Simulation summary

Task: estimate the HSE06+SOC result for conduction-band electrons in trigonal In2AlF9 [P321, no. 150].
Answer: Seebeck coefficient at 900 K and a carrier concentration of 1e+18 cm⁻³ -551 μV/K, Seebeck coefficient at 900 K and a carrier concentration of 1e+19 cm⁻³ -354 μV/K and Seebeck coefficient at 900 K and a carrier concentration of 1e+20 cm⁻³ -170 μV/K

Task: estimate the HSE06+SOC result for conduction-band electrons in monoclinic SrGeO3 [C2/c, no. 15].
Answer: Seebeck coefficient at 900 K and a carrier concentration of 1e+18 cm⁻³ -525 μV/K, Seebeck coefficient at 900 K and a carrier concentration of 1e+19 cm⁻³ -329 μV/K and Seebeck coefficient at 900 K and a carrier concentration of 1e+20 cm⁻³ -149 μV/K

Q: What does r2SCAN+SOC give for p-type conduction in triclinic Ag4Hg3Sn2Se9 [P1, no. 1] (remark: The undoped crystal's own electrons and holes change the coefficient by 10 μV/K or more up to 10¹⁸ per cm³ at 600 K and up to 10¹⁹ at 900 K, and the second set's often at heavier doping and lower temperature too. Those values, of which some even have their sign reversed, hang on the gap, and on giving electrons and holes the same relaxation time. r2SCAN usually makes a gap too narrow. HSE06 gives these bands a gap of 0.95 eV)?
A: The Seebeck coefficient at 900 K and a carrier concentration of 1e+18 cm⁻³ is -237 μV/K, the Seebeck coefficient at 900 K and a carrier concentration of 1e+19 cm⁻³ is 188 μV/K, the Seebeck coefficient at 900 K and a carrier concentration of 1e+20 cm⁻³ is 323 μV/K and the Seebeck coefficient at 900 K and a carrier concentration of 1e+21 cm⁻³ is 152 μV/K.

Q: What does HSE06+SOC give for electrons in W2Se3S [P-6m2]?
A: The Seebeck coefficient at 900 K and a carrier concentration of 1e+18 cm⁻³ is -338 μV/K, the Seebeck coefficient at 900 K and a carrier concentration of 1e+19 cm⁻³ is -327 μV/K and the Seebeck coefficient at 900 K and a carrier concentration of 1e+20 cm⁻³ is -139 μV/K.

Q: What does r2SCAN+SOC give for holes in AgHgAsS3 [Cc]?
A: The Seebeck coefficient at 900 K and a carrier concentration of 1e+18 cm⁻³ is 765 μV/K, the Seebeck coefficient at 900 K and a carrier concentration of 1e+19 cm⁻³ is 569 μV/K, the Seebeck coefficient at 900 K and a carrier concentration of 1e+20 cm⁻³ is 372 μV/K and the Seebeck coefficient at 900 K and a carrier concentration of 1e+21 cm⁻³ is 182 μV/K.

Task: estimate the HSE06+SOC result for p-type conduction in trigonal Ag2Hf(PO4)2 [P-3, no. 147] (remark: The holes are so heavy that they may hop rather than move in bands, which the calculation assumes).
Answer: Seebeck coefficient at 900 K and a carrier concentration of 1e+18 cm⁻³ 859 μV/K, Seebeck coefficient at 900 K and a carrier concentration of 1e+19 cm⁻³ 660 μV/K, Seebeck coefficient at 900 K and a carrier concentration of 1e+20 cm⁻³ 462 μV/K and Seebeck coefficient at 900 K and a carrier concentration of 1e+21 cm⁻³ 262 μV/K

Task: estimate the HSE06+SOC result for p-type conduction in triclinic MgAl2Si6O16 [P1, no. 1] (remark: The holes are so heavy that they may hop rather than move in bands, which the calculation assumes).
Answer: Seebeck coefficient at 900 K and a carrier concentration of 1e+18 cm⁻³ 815 μV/K, Seebeck coefficient at 900 K and a carrier concentration of 1e+19 cm⁻³ 616 μV/K, Seebeck coefficient at 900 K and a carrier concentration of 1e+20 cm⁻³ 418 μV/K and Seebeck coefficient at 900 K and a carrier concentration of 1e+21 cm⁻³ 222 μV/K

Task: estimate the HSE06+SOC result for holes in ZnGeF6 [R-3] (remark: The holes are so heavy that they may hop rather than move in bands, which the calculation assumes).
Answer: Seebeck coefficient at 900 K and a carrier concentration of 1e+18 cm⁻³ 919 μV/K, Seebeck coefficient at 900 K and a carrier concentration of 1e+19 cm⁻³ 721 μV/K, Seebeck coefficient at 900 K and a carrier concentration of 1e+20 cm⁻³ 522 μV/K and Seebeck coefficient at 900 K and a carrier concentration of 1e+21 cm⁻³ 323 μV/K